Task: estimate the binary-encounter-Bethe (BEB) theory on Hartree-Fock orbitals with an ωB97M-V threshold result for gaseous Mn(MeCp) (name: (methylcyclopentadienyl)manganese) (remark: not checked against measurements; Hartree-Fock's electronic state may differ from DFT's).
Answer: total electron-impact ionization cross section at 50 eV 16.4 Å², total electron-impact ionization cross section at 70 eV 17.1 Å², total electron-impact ionization cross section at 100 eV 16.5 Å², total electron-impact ionization cross section at 200 eV 13.1 Å², total electron-impact ionization cross section at 500 eV 7.82 Å² and total electron-impact ionization cross section at 1000 eV 4.78 Å²